Simulation summary

* BiVSe4 (Cmmm): PW91 (remark: doubtful: it includes the strain energy of another functional's geometry) E_f -0.22 eV atom⁻¹
* MgGa2O4 (R3m): PBE E_f -2.12 eV atom⁻¹
* ReS₄Te₄W₃ (Pm, No. 6): PBEsol (remark: doubtful: it includes the strain energy of another functional's geometry) E_f -0.33 eV atom⁻¹
* α-O₃W (P4/ncc, No. 130): PBEsol E_f -2.20 eV atom⁻¹ [experimental value: O3W (P21/c): formation enthalpy = -201.45 kcal/mol (298 K, yellow form)]
* lithium lead tantalum oxide (Li₂PbTa₂O₇) (I4/mmm, No. 139): PBEsol E_f -2.52 eV atom⁻¹
* lead silicide (Pb₃Si₇) (I4̄m2, No. 119): optB88-vdW (remark: doubtful: it includes the strain energy of another functional's geometry) E_f 0.20 eV atom⁻¹
* Bi₄IO₄P (C2/m, No. 12): MACE-MPA-0 (machine-learned potential) E_f -0.93 eV atom⁻¹
* niobium arsenide (NbAs₂) (I4/mmm, No. 139): rev-vdW-DF2 E_f -0.35 eV atom⁻¹
* titanium platinum aluminum phosphide (Ti₂Pt₂AlP) (R3m, No. 160): PBE E_f -0.89 eV atom⁻¹
* VN (P63/mmc): PBE E_f -1.14 eV atom⁻¹ [experimental value: VN (fcc, Fm-3m): formation enthalpy = -217.1 kJ/mol]
* intermetallic Fe₂Pt₃Ni₃ (Pmm2, No. 25): PBE (remark: doubtful: it includes the strain energy of another functional's geometry) E_f -0.14 eV atom⁻¹
* O₈PbSiZr₂ (I4̄m2, No. 119): MACE-MPA-0 (machine-learned potential) E_f -2.61 eV atom⁻¹